DFT results

DD-r2SCANH run on orthorhombic calcium titanate in Pnma finished: excess of the least direct gap over the band gap by DD-r2SCANH = 0.00 eV
DD-r2SCANH with spin-orbit coupling run on tetragonal magnesium hafnium nitride MgHfN₂ in I4₁/amd finished: excess of the least direct gap over the band gap by DD-r2SCANH = 0.00 eV
DD-r2SCANH with spin-orbit coupling run on RbCdGeAs2 in P-1 finished: excess of the least direct gap over the band gap by DD-r2SCANH = 0.10 eV
DD-r2SCANH with spin-orbit coupling run on monoclinic bismuth tantalum oxide BiTa₃O₉ in P2₁/m finished: excess of the least direct gap over the band gap by DD-r2SCANH = 0.00 eV
DD-r2SCANH with spin-orbit coupling run on RbLiCl2 in Cmcm finished: excess of the least direct gap over the band gap by DD-r2SCANH = 0.00 eV
DD-r2SCANH with spin-orbit coupling run on monoclinic indium tin sulfide In₂Sn₃S₇ in P2₁/m finished: excess of the least direct gap over the band gap by DD-r2SCANH = 0.01 eV
DD-r2SCANH with spin-orbit coupling run on orthorhombic ZnCu₂SiTe₂Se₂ in Fmm2 finished: excess of the least direct gap over the band gap by DD-r2SCANH = 0.15 eV
DD-r2SCANH with spin-orbit coupling run on orthorhombic strontium yttrium copper sulfide SrYCuS₃ in Pnma finished: excess of the least direct gap over the band gap by DD-r2SCANH = 0.00 eV